DFT results

crystal & space group & functional & elastic-constant Debye temperature T$_{D}$ [K] \\
\hline
K$_{2}$TeBr$_{4}$I$_{2}$ & I4/m, no. 87 & PBEsol & 115.9 \\